First-principles data

TiCuZnIn (Pmmm, no. 47)
functional: HSE06
remark: doubtful: it relaxed to a cell whose proportions differ from the given one's by over 8%
polycrystalline transverse sound velocity: 2.494 km/s
Debye temperature from elastic constants: 327.7 K

HgBe2ZnS2Se2 (Cmm2)
functional: MACE-MPA-0 (machine-learned potential)
polycrystalline transverse sound velocity: 2.474 km/s
Debye temperature from elastic constants: 301.6 K

Mn4Pt3Ni (P4/mmm)
functional: PBEsol
polycrystalline transverse sound velocity: 2.365 km/s
Debye temperature from elastic constants: 328.9 K

Ti$_{3}$TaNb$_{2}$W$_{3}$Al$_{3}$ (Cmm2, no. 35)
functional: PET-OMAD-S (machine-learned potential)
polycrystalline transverse sound velocity: 2.687 km/s
Debye temperature from elastic constants: 353.7 K